In the lab, Cu3Ge (Pmmn) shows a work function of 4.47 eV (epitaxial film on sapphire, average value, Kelvin probe force microscopy). When the (201) face of orthorhombic Cu3Ge is calculated with r2SCAN, the workfunction is 4.6 eV. We ran r2SCAN on the (11-21) face of LaPd2Cd3 [P6/mmm] and found that its workfunction is 3.6 eV. Experimentally, InAs (zincblende, F-43m) has a work function of 4.55 eV. We ran r2SCAN on the (100) face of rock-salt InAs [Fm-3m] and found that its workfunction is 4.7 eV. When the (01-12) face of ReRuOsB6 [P-3m1] is calculated with r2SCAN, the workfunction is 5.0 eV. When the (010) face of Sr3Bi2O [Pbam] is calculated with r²SCAN+rVV10, the workfunction is 1.8 eV. We ran r2SCAN on the (111) face of BaOs2Si2 [Fddd] and found that its workfunction is 2.9 eV. We ran PBEsol on the (110) face of RhPtAl2 [Fm-3m] and found that its workfunction is 4.9 eV. When the (001) surface of Ni15Zn4As [P4/mmm] is calculated with r2SCAN, the workfunction is 4.4 eV. We ran r2SCAN on the (211) face of Co2OsGe4 [I4_1/a] (NM calculation) and found that its workfunction is 4.6 eV. We ran r2SCAN on the (210) surface of Co2NiB [Pnma] and found that its workfunction is 4.6 eV. When the (21-30) face of hexagonal CuS is calculated with r2SCAN, the workfunction is 5.3 eV. We ran r2SCAN on the (109) face of Zr6RuOs2 [I4/mmm] and found that its workfunction is 4.2 eV. We ran r2SCAN on the (11-20) surface of Fe4CoNi2 [R-3m] and found that its workfunction is 4.8 eV. When the (01-11) face of RhPt2 [P-3m1] is calculated with r²SCAN+rVV10, the workfunction is 5.6 eV. We ran PBEsol on the (321) surface of Mo6IrSi [Pm-3] and found that its workfunction is 4.2 eV. When the (10-17) surface of La2GeTe [R-3m] is calculated with r²SCAN+rVV10, the workfunction is 3.9 eV. When the (12-38) face of NbW3 [R-3m] is calculated with r2SCAN, the workfunction is 4.1 eV. We ran r²SCAN+rVV10 on the (170) face of YGe2Si [Cmcm] and found that its workfunction is 4.1 eV. When the (012) surface of MgTiB4 [Pmmm] is calculated with r2SCAN, the workfunction is 4.5 eV. When the (001) face of TaCuSi [Pnma] is calculated with r2SCAN, the workfunction is 4.5 eV. We ran r2SCAN on the (103) surface of TaMo [P4/nmm] and found that its workfunction is 4.3 eV. We ran r2SCAN on the (211) face of LiCoB4 [Pbam] and found that its workfunction is 4.8 eV. We ran r2SCAN on the (102) face of Ta2Ru4ZnSn [I4_1/amd] and found that its workfunction is 4.5 eV. We ran r2SCAN on the (01-15) face of Sc2MgIr2Sb2 [R-3m] and found that its workfunction is 4.1 eV.